Within HSEsol, a MgO3Sn(11-20) slab (#161) (d_slab = 10.5 Å) is found to have a calculated minimum direct band gap of 2.714 eV.